DFT results

Ni1 Te1 (R3m), S-on-Te substitution, on 1 of 15 sublattice sites by r2SCAN+SOC => electronic DOS in a window of about ±0.4 eV centered on the Fermi energy 0.530 states/eV per atom
Rh5 Sr2 Zn5 (Pmmm), Ca-on-Sr substitution (next to 12 Rh and 6 Zn), on 1 of 4 sublattice sites by DFT-PBEsol => electronic DOS in a window of about ±0.4 eV centered on the Fermi energy 0.630 states/eV per atom
As1 In1 Pd3 (P1), Ge-on-In substitution (site 1 of 2), on 1 of 6 sublattice sites by HSEsol => electronic DOS in a window of about ±0.4 eV centered on the Fermi energy 0.296 states/eV per atom
Ir1 Rh1 Sn1 (Pnma) by hybrid DFT (HSE06) => electronic DOS in a window of about ±0.4 eV centered on the Fermi energy 0.416 states/eV per atom, E_mix (ref. Rh₂Sn and Ir₂Sn, both Pnma) 2.495 meV atom⁻¹